Computed values

[r2SCAN] As2 Ir1 La1 (Cmcm): rigidity modulus = 47.9 GPa, Young's modulus = 126 GPa, Poisson's ratio = 0.32, density = 9.53 g/cm³, bulk modulus (K) = 117 GPa, A^U = 0.18
[HSE06] C11H11N3S2 (P-1): calculated smallest direct band-gap energy E_g,dir = 3.74 eV, calculated band gap with SOC = 3.71 eV
[r2SCAN+rVV10] CsBi4Te6 (C2/m): E_hull = 7 meV atom⁻¹, atomisation energy per atom = 2.80 eV atom⁻¹, density = 7.07 g/cm³, formation energy per atom including spin-orbit coupling = -0.378 eV atom⁻¹ [experiment: density = 7.088 g/cm³ (single crystal, 293 K, X-ray density, single-crystal X-ray diffraction)]
[r2SCAN] In2 La3 Mg3 Tl1 (P-62m): main component V_zz of the EFG tensor at La = 10.4 ×10²¹ V/m², electric field gradient asymmetry η at the lanthanum nucleus = 0.79, magnitude of the La quadrupole coupling constant = 52.0 MHz, position of the highest-frequency peak in the lanthanum NQR spectrum = 10.4 MHz, main component V_zz of the EFG tensor at Mg = -0.46 ×10²¹ V/m², electric field gradient asymmetry η at the magnesium nucleus = 0.36
[r2SCAN + SOC] Br6 Cs2 Cu2 Pb1 (C2/m): spin splitting of the valence band = 0.00 meV, α (VB spin splitting) = 0.00 eV Å, energy separation of the spin-split conduction bands = 0.00 meV, coefficient α of the linear-in-k spin splitting in the conduction band = 0.00 eV Å
[r2SCAN] Ca2Cu4AgGa3 (P-4m2): plasma energy = 5.81 eV, Fermi velocity v_F (rms) = 7.38 ×10⁵ m/s, ρ·λ = 11.3 ×10⁻¹⁶ Ω m², lowest plasma frequency ω_p = 4.85 eV, largest principal value of ω_p = 6.24 eV, ρλ product along the best axis = 9.55 ×10⁻¹⁶ Ω m²
[r2SCAN] La6 Pt1 Rh3 (P2_1/m): enthalpy of formation = -0.77 eV atom⁻¹
[r2SCAN] MgRh3 (Imm2): average volume of magnesium atoms by Bader partitioning = 5.0 Å³, average volume of rhodium atoms by Bader partitioning = 17.2 Å³
[r2SCAN shifted to the HSE06 gap] I2 K4 O9 (P6_3/mmc): refractive index in the long-wavelength limit = 1.67, high-frequency relative permittivity = 2.80, refractive index n (λ = 589 nm) = 1.70, birefringence in the long-wavelength limit = 0.041, birefringence at 589 nm = 0.047, reciprocal dispersive power = 40
[r2SCAN+rVV10] C8H5CoKO5 (C2/c): E_hull = 154 meV atom⁻¹, atomisation energy per atom = 5.34 eV atom⁻¹, density = 2.16 g/cm³
[r2SCAN+rVV10] C13H17N5OS2Zn (P-1): magnitude of the O quadrupole coupling constant = 10.4 MHz, position of the highest-frequency peak in the oxygen NQR spectrum = 2.80 MHz
[r2SCAN] Ca5 N5 Ta1 (Pbcm): mean atomic volume = 16.2 Å³ per atom